First-principles data

At the DFT (PBEsol) level, AlAuSe2 (space group C2/c) shows a transverse acoustic velocity v_T in polycrystalline form of 1.913 km/s and a θ_D^el of 228.4 K. At the hybrid DFT (HSE06) level, LaLuIr4B4N2 (space group Cmmm) shows a transverse acoustic velocity v_T in polycrystalline form of 2.840 km/s and a θ_D^el of 409.9 K. At the DFT (PBEsol) level, InAl3SbAs3 (space group P3m1) shows a transverse acoustic velocity v_T in polycrystalline form of 2.671 km/s and a θ_D^el of 300.7 K. According to DFT (PBEsol), ordered Ge0.2Si0.8C (space group I-4) has a transverse acoustic velocity v_T in polycrystalline form of 6.851 km/s and a θ_D^el of 1021 K. At the DFT (PBEsol) level, Ga2SSeTe (space group Cc) shows a transverse acoustic velocity v_T in polycrystalline form of 1.824 km/s and a θ_D^el of 197.8 K. At the DFT (PBEsol) level, H6InMnV (space group P312) shows a transverse acoustic velocity v_T in polycrystalline form of 1.771 km/s and a θ_D^el of 277.0 K. At the DFT (PBEsol) level, GeSn (space group Pmma) shows a transverse acoustic velocity v_T in polycrystalline form of 2.231 km/s and a θ_D^el of 241.7 K. At the PET-OMat-S (machine-learned potential) level, Co3PdRh (space group Cmmm) shows a transverse acoustic velocity v_T in polycrystalline form of 2.976 km/s and a θ_D^el of 425.3 K. At the DFT (PBEsol) level, AlMgN3Si (space group P21) shows a transverse acoustic velocity v_T in polycrystalline form of 5.864 km/s and a θ_D^el of 883.1 K. According to DFT (PBEsol), Al2C2La3Ti3 (space group Fmmm) has a transverse acoustic velocity v_T in polycrystalline form of 3.063 km/s and a θ_D^el of 372.6 K. At the DFT (PBEsol) level, SSeTeZn3 (space group Cc) shows a transverse acoustic velocity v_T in polycrystalline form of 2.339 km/s and a θ_D^el of 273.9 K. According to DFT (PBEsol), ordered K0.25Na0.25Li0.5BeSb0.75P0.25 (space group Cm) has a transverse acoustic velocity v_T in polycrystalline form of 2.520 km/s and a θ_D^el of 310.4 K. According to DFT (PBEsol), H4Rb4S3Te (space group Cm) has a transverse acoustic velocity v_T in polycrystalline form of 1.629 km/s and a θ_D^el of 185.8 K. At the DFT (PBEsol) level, Al5GaSb6 (space group C222) shows a transverse acoustic velocity v_T in polycrystalline form of 2.564 km/s and a θ_D^el of 275.8 K. According to MACE-MPA-0 (machine-learned potential), CaCo4Ge4Yb (space group Cmmm) has a transverse acoustic velocity v_T in polycrystalline form of 2.727 km/s and a θ_D^el of 357.1 K. According to PET-OMAD-S (machine-learned potential), MgZn3STe2Se (space group Pmm2) has a transverse acoustic velocity v_T in polycrystalline form of 2.113 km/s and a θ_D^el of 240.0 K. According to PET-OMAD-S (machine-learned potential), Al3Ge4La4Pt (space group C2) has a transverse acoustic velocity v_T in polycrystalline form of 2.251 km/s and a θ_D^el of 264.0 K. According to HISS, LaAuS2 (space group Pmma) has a transverse acoustic velocity v_T in polycrystalline form of 2.012 km/s and a θ_D^el of 227.3 K. At the DFT (PBEsol) level, ordered In0.5Al0.5P0.25Sb0.75 (space group P-4m2) shows a transverse acoustic velocity v_T in polycrystalline form of 2.380 km/s and a θ_D^el of 255.7 K. At the PET-OMat-S (machine-learned potential) level, ordered Ta0.5Nb0.5Rh2Al3 (space group I4/mmm) shows a transverse acoustic velocity v_T in polycrystalline form of 3.285 km/s and a θ_D^el of 445.7 K. According to SevenNet-l3i5 (machine-learned potential), ordered Zr2.5Ti0.5Sn (space group I4/mmm) has a transverse acoustic velocity v_T in polycrystalline form of 1.990 km/s and a θ_D^el of 239.6 K. According to DFT (PBEsol), LaNa2ScTe4 (space group P2/m) has a transverse acoustic velocity v_T in polycrystalline form of 1.901 km/s and a θ_D^el of 200.4 K. According to optB86b-vdW, Y6AlGaN2 (space group Fm-3m) has a transverse acoustic velocity v_T in polycrystalline form of 3.667 km/s and a θ_D^el of 435.8 K. At the DFT (PBEsol) level, NbW (space group Cmmm) shows a transverse acoustic velocity v_T in polycrystalline form of 2.526 km/s and a θ_D^el of 332.3 K.